{"compound": "BaCu2PBr", "space_group": "I4mm, #107", "system": "+1% (001) biaxial strain", "method": "PBE", "strain perpendicular to the (001) plane [%]": -0.232}
{"compound": "InAlGa2O6", "space_group": "Cm, #8", "method": "SCAN", "remark": "doubtful: it includes the strain energy of another functional's geometry", "formation energy from the elements [eV/atom]": -2.3}
{"compound": "TiPdSi2", "space_group": "Pmc21, #26", "system": "+1.5% (001) biaxial strain", "method": "PBEsol", "longest center-to-vertex distance in the Si coordination polyhedron [angstrom]": 2.824, "strain perpendicular to the (001) plane [%]": -2.043}
{"compound": "BaZnO2", "space_group": "P3121, #152", "system": "-0.75% (0001) biaxial strain", "method": "CHGNet 0.3.0 (machine-learned potential)", "ΔE vs. the undeformed cell [meV per atom]": 0.607, "⟨σ_∥⟩ (tension positive) [GPa]": -0.772}
{"compound": "NaHF2", "space_group": "R-3m, #166", "method": "PBE", "ε(0)": 6}
{"compound": "MoCrB8", "space_group": "C2/m, #12", "system": "+1.6% uniaxial strain parallel to [010]", "method": "PBEsol", "D(E) averaged from about 0.2 eV below to about 0.2 eV above E_F [states/eV per atom]": 0.112, "ΔE vs. the undeformed cell [meV per atom]": 2.651, "uniaxial stress (tension positive) [GPa]": 6.964}
{"compound": "Ti2CrCN2", "space_group": "P-3m1, #164", "system": "-1.5% (11-20) biaxial strain", "method": "PBEsol", "D(E) averaged from about 0.2 eV below to about 0.2 eV above E_F [states/eV per atom]": 0.302, "near-E_F spin polarization [%]": -19.97, "maximum spin magnetic moment on a single atom [μ_B]": 2.174, "ΔE vs. the undeformed cell [meV per atom]": 7.962, "⟨σ_∥⟩ (tension positive) [GPa]": -9.345}
{"compound": "LiRuP", "space_group": "P-62m, #189", "method": "PET-OMat-S (machine-learned potential)", "atomic volume [A^3/atom]": 13}
{"compound": "Ta2CS", "space_group": "R-3m", "system": "-3.6% biaxial strain in the (10-10) plane", "method": "PET-OMAD-S (machine-learned potential)", "ΔE vs. the undeformed cell [meV per atom]": 35.71, "⟨σ_∥⟩ (tension positive) [GPa]": -11.72}
{"compound": "hexagonal DyH3O3", "method": "MACE-MPA-0 (machine-learned potential)", "formation energy from the elements [eV/atom]": -2.1}
{"compound": "InScAl2N4", "space_group": "Cm, #8", "method": "PBEsol", "⟨d⟩ from the Sc site to its 4 NNs [angstrom]": 2.056}
{"compound": "CaZn2", "space_group": "P6/mmm, #191", "system": "-2% (0001) biaxial strain", "method": "r2SCAN", "a-axis lattice constant [angstrom]": 4.349, "c lattice constant [angstrom]": 3.924, "crystal density [g/cm^3]": 4.413, "avg. NN distance r_NN [angstrom]": 2.736, "minimum first-shell coordination distance d_min of Zn [angstrom]": 2.511, "longest center-to-vertex distance in the Zn coordination polyhedron [angstrom]": 2.511}